Simulation summary

VHf3S4Te4 (P3m1)
functional: PBEsol+SOC
density of states N(E) averaged over approximately EF ± 0.4 eV: 0.423 states/eV per atom
maximum site-projected spin moment: 1.290 μB
largest absolute orbital contribution to an atom's magnetic moment: 0.030 μB

tetragonal In₄B₂Sb₃As₃ (P4̄m2)
functional: BLYP
density of states N(E) averaged over approximately EF ± 0.4 eV: 0.168 states/eV per atom

trigonal Ni₂Au₃CuSn₆ (P3̄1c)
functional: BEEF-vdW
density of states N(E) averaged over approximately EF ± 0.4 eV: 0.402 states/eV per atom

orthorhombic Mg₂CdSnSe₄ (Pmmm)
functional: r²SCAN
density of states N(E) averaged over approximately EF ± 0.4 eV: 0.056 states/eV per atom
ΔE relative to the Pmm2 configuration: 11.22 meV/atom

Zr6FeCd5 (Immm), at 6 GPa
functional: WC
density of states N(E) averaged over approximately EF ± 0.4 eV: 0.768 states/eV per atom

tetragonal NiPdAuZn₃ (I4/mmm), (110) biaxial strain, ε = -0.75%
functional: r²SCAN
density of states N(E) averaged over approximately EF ± 0.4 eV: 0.314 states/eV per atom
ΔE vs. the undeformed cell: 0.650 meV/atom
half-trace of the in-plane stress tensor (compression negative): -1.129 GPa

rhombohedral MoWIr₆Ge₈ (R3), under 4 GPa
functional: LDA
density of states N(E) averaged over approximately EF ± 0.4 eV: 0.490 states/eV per atom

tetragonal W₃MoCu₂Co₁₀ (P4/mmm), under 2.5 GPa
functional: PBEsol
density of states N(E) averaged over approximately EF ± 0.4 eV: 1.004 states/eV per atom
spin polarisation in the vicinity of the Fermi level: -10.05 %